Simulation summary

r2SCAN run on Fe₆Al₂B (10-10) (P-62m), Fe termination above Al finished: work function = 4.58 eV
r2SCAN run on Sc4BiS2 (Cmcm), (001) surface, ending in Sc over S, Sc and S finished: work function = 3.10 eV
r2SCAN run on AuCu3-type ScGa₃ (100), ScGa termination above 2 Ga finished: work function = 3.50 eV
r2SCAN run on Gd₃Sn₇ (110) (Cmmm), Sn termination above Gd, Sn, Sn, Gd, Sn and Sn finished: work function = 3.99 eV
r2SCAN run on Ta₂Au (001) (P4₂/mnm), Ta₆Au₅ termination above 4 Ta finished: work function = 4.63 eV
r2SCAN run on Mg₄InSn₅ (001) (P4/mmm), a half-occupied layer of In termination above Sn finished: work function = 4.05 eV
r2SCAN run on L12 NbRu₃ (111), NbRu₃ termination above NbRu₃ finished: work function = 4.65 eV
r2SCAN run on Cu2AlSe2S (Cc), (110) surface, ending in Cu over S finished: work function = 5.14 eV
r2SCAN run on Sc₂RuAg₃ (001) (P4/mmm), a half-occupied layer of Ag termination above Ag and Sc finished: work function = 3.93 eV
r2SCAN run on ZrSi2-type titanium digermanide (131), TiGe termination above 2 Ge finished: work function = 4.47 eV
r2SCAN run on Nb₂Zn₃Al (0001) (R-3m), 3 Zn termination above Nb finished: work function = 4.58 eV
r2SCAN run on MgZn2-type DyOs₂ (0001), a half-occupied layer of Os termination above Dy finished: work function = 2.68 eV
r2SCAN run on Ta₁₀Ga₆C (0001) (P-31m), a half-occupied layer of Ta termination above Ta₃Ga₃ finished: work function = 3.79 eV
r2SCAN run on tungsten aluminum boride MAB phase (010), Al termination above W finished: work function = 3.37 eV
r2SCAN run on nickelphosphide (trinickel phosphide), (101) face, a half-occupied layer of Ni termination above P and Ni finished: work function = 4.86 eV
r2SCAN run on ErIrSn (0001) (P-62m), Ir₂Sn₃ termination above Er₃Ir finished: work function = 4.61 eV